Simulation summary

An ultrathin sheet of Al₂BN₃ (+1% biaxial strain in its plane) was studied in PBEsol (remark: without LO-TO splitting), where its top zone-centre optical mode equals 1096 cm-1.